crystal	space group	system	theory	remark	surface energy [J/m2]
HgSbP (0001)	No. 156	-	r²SCAN+rVV10	-	0.41
pyrite FeS2	Pa-3	(110) surface, no spin	r²SCAN	-	1.62
ordered Hf0.5Zr0.5 (10-10)	No. 187	-	r²SCAN	-	1.94
MnCo2Ga4 (101)	No. 123	-	r²SCAN	-	1.50
La3Ti2Ge4N11 (11-1)	No. 7	-	r²SCAN	may be polar	1.47
Fe2Zn	Immm	(110) surface	r²SCAN	-	1.83
Sr2GeI2 (100)	No. 11	-	r²SCAN+rVV10	-	0.39
K3TaNb2B6O18 (010)	No. 7	-	r²SCAN	-	0.39
Ni2CrWO8 (111)	No. 3	-	r²SCAN	-	0.89
NiTa2O6 (nickel tantalate)	No. 136	(100) surface	r²SCAN+U	-	1.34
Ga2AlAs3	P3m1	(11-22) surface	r²SCAN	-	0.91
BiCuOSe	P4/nmm	(101) surface	r²SCAN	-	0.48
NbMo (310)	No. 221	-	r²SCAN	-	3.10
ordered PbSe0.5S0.5 (11-26)	No. 166	-	r²SCAN+rVV10	-	0.47
HoScZn (100)	No. 62	-	PBEsol	-	1.36
Y3Ni3InSb2	Imm2	(011) surface, no spin	r²SCAN	-	1.29
NiCr2O7	P-1	(1-10) surface	r²SCAN+U	-	0.33
ordered In0.75Ga0.25S (11-20)	No. 160	-	r²SCAN+rVV10	-	1.00
NaAlS2 (102)	No. 61	-	r²SCAN+rVV10	-	0.67
WTc3 (10-10)	No. 194	-	r²SCAN	-	2.51
MgCuP	F-43m	(331) surface	r²SCAN	-	0.82
CaSiTeO6 (10-12)	No. 188	-	r²SCAN	may be polar	1.21
Bi2AsTe2SI3 (10-16)	No. 156	-	r²SCAN+rVV10	perhaps lowered by a distortion	0.34
LaNb7O19 (01-11)	No. 150	-	r²SCAN	-	1.07
La2BiO2	Cmce	(310) surface	r²SCAN+rVV10	-	0.97
Ag3TaS4 (010)	No. 31	-	r²SCAN+rVV10	-	0.27
SiPF7 (001)	No. 1	-	r²SCAN+rVV10	-	0.11
BeSiAsP	Pmm2	(112) surface	r²SCAN	-	1.08
ThSn2O6 (121)	No. 29	-	r²SCAN	-	1.42
CsCl-type PdIn (221)	-	-	r²SCAN	-	1.03
Li8Sb (11-20)	No. 164	-	r²SCAN	-	0.56
MoPt2 (101)	No. 71	-	r²SCAN	-	2.14